Calculated properties

Calculations on CaCdSn [P6̄2m, #189] with r2SCAN, with independent particles yield a k_film(193 nm) of 1.81 and a refractive index n of the film at 193 nm of 0.83.
With r2SCAN, with independent particles, we obtain for DyZr₂ [Cmcm, #63] a k_film(193 nm) of 1.89, a refractive index n of the film at 193 nm of 0.95 and a film thickness required to reach an optical density of 3 at 193 nm of 60 nm.
With r2SCAN+U with the gap of HSE06, with independent particles, we obtain for NaCu5O2(SeO3)2Cl3 [Pnma] a k_film(193 nm) of 0.33 and a refractive index n of the film at 193 nm of 2.00.
With r2SCAN, with independent particles, we obtain for YSc₂Pd₃ [P4/mmm, #123] a k_film(193 nm) of 2.32, a refractive index n of the film at 193 nm of 1.40 and a film thickness required to reach an optical density of 3 at 193 nm of 47 nm.
With r2SCAN, with independent particles, we obtain for Y2ScTe4 [C2/m] a k_film(193 nm) of 1.88, a refractive index n of the film at 193 nm of 1.91 and a film thickness required to reach an optical density of 3 at 193 nm of 56 nm.
With r2SCAN+U with the gap of HSE06, with independent particles, we obtain for strontium gallium tantalate (Sr₂GaTaO₆) [I4/m, #87] a k_film(193 nm) of 0.60 and a refractive index n of the film at 193 nm of 3.05.
Calculations on Tb₃Sb₅O₁₂ [I4̄3m, #217] with r2SCAN with the gap of HSE06, with independent particles yield a k_film(193 nm) of 0.89 and a refractive index n of the film at 193 nm of 2.32.
Calculations on Y₂FeSi₂ [C2/m, #12] with r2SCAN, with independent particles yield a k_film(193 nm) of 2.14, a refractive index n of the film at 193 nm of 1.79 and a film thickness required to reach an optical density of 3 at 193 nm of 50 nm.
With r2SCAN, with independent particles, we obtain for Ti₄AgIn [Cmmm, #65] a k_film(193 nm) of 2.21, a refractive index n of the film at 193 nm of 1.18 and a film thickness required to reach an optical density of 3 at 193 nm of 50 nm.
Calculations on ZnBeGe₂N₄ [I4̄, #82] with r2SCAN with the gap of HSE06, with independent particles yield a k_film(193 nm) of 0.49 and a refractive index n of the film at 193 nm of 2.74.
Calculations on Ba₂Zn₅Ge₃ [Ibam, #72] with r2SCAN, with independent particles yield a k_film(193 nm) of 1.99 and a refractive index n of the film at 193 nm of 0.86.
Calculations on 1T-titanium ditelluride with r2SCAN+D4, with independent particles yield a k_film(193 nm) of 0.99 and a refractive index n of the film at 193 nm of 1.59.
Calculations on CaSc4O6 [Cmcm] with r2SCAN, with independent particles yield a k_film(193 nm) of 0.62, a refractive index n of the film at 193 nm of 2.44 and a film thickness required to reach an optical density of 3 at 193 nm of 167 nm.
With r2SCAN, with independent particles, we obtain for SrIr₂Si₂ [I4/mmm, #139] a k_film(193 nm) of 1.65, a refractive index n of the film at 193 nm of 1.97 and a film thickness required to reach an optical density of 3 at 193 nm of 64 nm.
Calculations on Nd11Ru4In9 [Cmmm] with r2SCAN, with independent particles yield a k_film(193 nm) of 2.05, a refractive index n of the film at 193 nm of 1.07 and a film thickness required to reach an optical density of 3 at 193 nm of 55 nm.
Calculations on chalcopyrite silver aluminum sulfide [I4̄2d, #122] with r2SCAN+rVV10 with the gap of HSE06, with independent particles yield a k_film(193 nm) of 1.33 and a refractive index n of the film at 193 nm of 2.64.